According to DFT-r2SCAN, the (132) surface plane of eta′-Sn5Cu6 (Sn5Cu6 termination above Sn5Cu6) has a surface energy σ of 0.84 J m-2.

According to DFT-r2SCAN, the (101) surface plane of tetragonal Pt2Pd4La (I4/mmm, no. 139) (a half-occupied layer of La termination above Pt) has a surface energy σ of 1.56 J m-2.

According to DFT-r2SCAN, the (211) surface plane of cubic Al12Re (Im-3, no. 204) (a half-occupied layer of Al termination above Al) has a surface energy σ of 1.29 J m-2.

According to r2SCAN+rVV10, the (0001) surface plane of rhombohedral Sn2AgTeS3 (R-3m, no. 166) (a half-occupied layer of Sn termination above Te) has a surface energy σ of 0.22 J m-2.

According to DFT-r2SCAN, the (001) surface plane of orthorhombic SnPdNd (Pnma, no. 62) (PdSn termination above Nd) has a surface energy σ of 1.29 J m-2.

At the DFT-r2SCAN level, the (001) surface plane of orthorhombic Al2Zn9Ca3 (Immm, no. 71) (Ca termination above 2 Zn) shows a surface energy σ of 0.98 J m-2.

At the r2SCAN+rVV10 level, the (100) surface of Ba2YGaTe5 (Cmc21) (ending in half a plane of Ba2YGaTe5 over Ba2YGaTe5) shows a surface energy σ of 0.67 J m-2.

According to r2SCAN+rVV10, the (110) surface plane of antifluorite rubidium selenide (Fm-3m, no. 225) (a half-occupied layer of Rb2Se termination above Rb2Se) has a surface energy σ of 0.28 J m-2.

According to r2SCAN+rVV10, the (11-20) surface plane of hexagonal TaBaSe3 (P6_3/mmc, no. 194) (Se termination above BaTaSe) has a surface energy σ of 0.43 J m-2.

At the DFT-r2SCAN level, the (010) surface plane of orthorhombic Sc5As4Te (Immm, no. 71) (Sc5As4Te termination above Sc5As4Te) shows a surface energy σ of 0.59 J m-2.

At the DFT-r2SCAN level, the (0001) surface plane of rhombohedral Zr5C4N (R-3m, no. 166) (a half-occupied layer of N termination above Zr) shows a surface energy σ of 2.82 J m-2.

According to DFT-r2SCAN, the (001) surface plane of tetragonal chromium monoboride (Cr termination above B) has a surface energy σ of 2.98 J m-2.

At the DFT-r2SCAN level, the (10-1) surface of LaTiF7 (P21/c) (ending in La over 2 F) shows a surface energy σ of 0.60 J m-2.

At the DFT-r2SCAN level, the (001) surface plane of monoclinic Ba3P3N7 (P2/c, no. 13) (Ba termination above PN) shows a surface energy σ of 1.08 J m-2.

At the DFT-r2SCAN level, the (20-1) surface plane of monoclinic CoNi2Se4 (C2/m, no. 12) (Se termination above Ni) shows a surface energy σ of 0.31 J m-2.

At the DFT-r2SCAN level, the (230) surface plane of orthorhombic NbMg2LaN4 (Pmn2_1, no. 31) (a half-occupied layer of La2Mg4Nb2N6 termination above N) shows a surface energy σ of 1.35 J m-2.

At the r2SCAN+U+rVV10 level, the (133) surface plane of monoclinic cesium hexachlorotungstate(V) (CsWCl6) (C2/c, no. 15) (2 Cl (out of CsWCl6) termination above CsWCl4 (out of CsWCl6) and CsWCl6) shows a surface energy σ of 0.17 J m-2.

At the DFT-r2SCAN level, the (101) surface plane of tetragonal Ru2CeP2 (I4/mmm, no. 139) (P termination above Ru) shows a surface energy σ of 1.44 J m-2.

According to DFT-r2SCAN, the (001) surface plane of monoclinic NbAlSrO5 (C2/c, no. 15) (a half-occupied layer of SrAlO termination above O) has a surface energy σ of 1.28 J m-2.

According to DFT-r2SCAN, the (310) surface plane of orthorhombic Cd2MgO3 (Cmc2_1, no. 36) (O termination above MgCd2O2) has a surface energy σ of 1.09 J m-2.

At the DFT-r2SCAN level, the (20-1) surface plane of monoclinic Ti2Sc2N3 (C2/m, no. 12) (Sc termination above N) shows a surface energy σ of 2.42 J m-2.

At the r2SCAN+rVV10 level, the (101) surface of SrZnBi2 (I4/mmm) (ending in half a plane of Bi over Bi and Zn) shows a surface energy σ of 0.60 J m-2.

According to DFT-r2SCAN, the (101) surface plane of orthorhombic ZnNi2La2 (Immm, no. 71) (a half-occupied layer of Zn termination above La) has a surface energy σ of 1.07 J m-2.

At the DFT-r2SCAN level, the (001) surface plane of orthorhombic lithium tantalate (LiTaO3) (Pnma, no. 62) (O (out of 3 O) termination above a half-occupied layer of Li, Ta, 3 O, 2 O (out of 3 O) and Ta) shows a surface energy σ of 0.91 J m-2.

According to DFT-r2SCAN, the (010) surface of ZrBi (Cmcm) (ending in Bi over 2 Bi) has a surface energy σ of 0.68 J m-2.

At the r2SCAN+rVV10 level, the (11-26) surface plane of trigonal BiGeTe3 (P-31m, no. 162) (1.5 Te (out of BiGeTe3) termination above Ge0.5Te1.5 (out of BiGeTe3), BiGe0.5Te1.5 (out of BiGeTe3), BiGeTe1.5 (out of BiGeTe3) and BiGeTe3) shows a surface energy σ of 0.29 J m-2.

At the r2SCAN+rVV10 level, the (0001) surface of Ge3As2Te6 (R-3m) (ending in Te over As) shows a surface energy σ of 0.17 J m-2.

According to DFT-r2SCAN, the (010) surface of Ca2MgWO6 (P21/c) (ending in O over O) has a surface energy σ of 1.26 J m-2.

At the DFT-r2SCAN level, the (100) surface plane of cubic Sn2Ir (Fm-3m, no. 225) (a half-occupied layer of Sn termination above Ir) shows a surface energy σ of 1.35 J m-2.

According to DFT-r2SCAN, the (010) surface of In2Mo3O12 (Pbcn) (ending in 4 O over Mo and 2 Mo) has a surface energy σ of 0.61 J m-2.

According to DFT-r2SCAN, the (001) surface plane of orthorhombic CuCaSrSi3 (Fmmm, no. 69) (a half-occupied layer of Sr termination above 2 Si) has a surface energy σ of 1.36 J m-2.

At the r2SCAN+U level, the (001) surface plane of triclinic NiCaP2O7 (P-1, no. 2) (2 O termination above O) shows a surface energy σ of 0.48 J m-2.